formula & symmetry & system & theory & remark & result \\
\hline
InGaZnO$_{4}$ & P2/m & silver incorporated on the gallium sublattice, with its cations ordered, net spin 1 μB at charge -1 and 0 μB at charge -2 & HSE06 + one-dimensional multiphonon theory & depends on where the coupling is taken; such values missed their lab check badly, and real capture can be far faster & σ$_{n}$ (direct multiphonon, 300 K, q = -1) 4.5e-19 cm²; σ$_{n}$ (direct multiphonon, 150 K, q = -1) 6.4e-21 cm²; σ$_{n}$ (direct multiphonon, 450 K, q = -1) 2.9e-18 cm²; C$_{n}$ (300 K, direct multiphonon capture, defect charge q = -1 before capture) 1.1e-11 cm³/s; apparent activation energy for thermally activated electron capture, from σ$_{n}$(T) near 300 K, capture at charge -1 0.14 eV \\
monoclinic HfO$_{2}$ & P2$_{1}$/c & phosphorus incorporated on the oxygen sublattice, on the O site with 3 Hf neighbours at a mean 2.08 Å, net spin 0 μB at charge +1 and 1 μB at charge 0 & HSE06 + one-dimensional multiphonon theory & it has rearranged away from the named sites; a lower electronic state was found; one charge is never the lowest (negative U); the carrier changes its orbital on the way; from an extrapolated curve; near or past the s-wave limit, so it only shows fast capture; such values missed their lab check badly, and real capture can be far faster & σ$_{n}$ (direct multiphonon, 300 K, q = +1) 1.9e-13 cm²; σ$_{n}$ (direct multiphonon, 150 K, q = +1) 4.1e-13 cm²; σ$_{n}$ (direct multiphonon, 450 K, q = +1) 1.2e-13 cm²; C$_{n}$ (300 K, direct multiphonon capture, defect charge q = +1 before capture) 1.8e-06 cm³/s; apparent activation energy for thermally activated electron capture, from σ$_{n}$(T) near 300 K, capture at charge +1 -0.03 eV \\
β-Si3N4 & P63/m & N on Si's site, net spin 1 μB at charge 0 and 0 μB at charge -1, in a metastable form at charge 0 & HISS + one-dimensional multiphonon theory with HSE06 coupling & from an extrapolated curve; other routes probably dominate; such values missed their lab check badly, and real capture can be far faster & direct nonradiative multiphonon hole capture cross section at T = 300 K, initial charge state -1 3e-16 cm² \\
α-quartz SiO$_{2}$ & - & defect pair of carbon incorporated on the oxygen sublattice and hydrogen at an interstitial site, net spin 0 μB at charge +1 and 1 μB at charge 0 & DD-r2SCAN + one-dimensional multiphonon theory with HSE06 coupling & such values missed their lab check badly, and real capture can be far faster & direct nonradiative multiphonon hole capture cross section at T = 300 K, initial charge state 0 3.2e-22 cm² \\
corundum (Al$_{2}$O$_{3}$) & - & iridium incorporated on the aluminum sublattice, net spin 2 μB at charge -2 and 1 μB at charge -3 & DD-r2SCAN + one-dimensional multiphonon theory with HSE06 coupling & one charge is never the lowest (negative U); the spin is unsure; one vibration describes it poorly; such values missed their lab check badly, and real capture can be far faster & σ$_{n}$ (direct multiphonon, 300 K, q = -2) 1.6e-24 cm² \\
4H-SiC & P6$_{3}$mc & defect pair of chlorine incorporated on the carbon sublattice and the carbon vacancy, on the quasi-cubic site of C and the quasi-cubic site of C, net spin 0 μB at charge +3 and 1 μB at charge +2, in a metastable form at charge +3 & r2SCAN + one-dimensional multiphonon theory with HSE06 coupling & the repulsion is overstated; such values missed their lab check badly, and real capture can be far faster & direct nonradiative multiphonon hole capture cross section at T = 300 K, initial charge state +2 1.1e-19 cm² \\
wurtzite GaN & P63mc & Re on Ga's site, net spin 1 μB at charge +3 and 2 μB at charge +2 & HISS + one-dimensional multiphonon theory with HSE06 coupling & other routes probably dominate; the repulsion is overstated; such values missed their lab check badly, and real capture can be far faster & direct nonradiative multiphonon hole capture cross section at T = 300 K, initial charge state +2 2.2e-22 cm² \\
Si & - & substitutional rhodium impurity, net spin 0 μB at charge +1 and 1 μB at charge 0 & r2SCAN + one-dimensional multiphonon theory with HSE06 coupling & the carrier changes its orbital on the way; from an extrapolated curve; other routes probably dominate; such values missed their lab check badly, and real capture can be far faster & direct nonradiative multiphonon hole capture cross section at T = 300 K, initial charge state 0 1.5e-16 cm² \\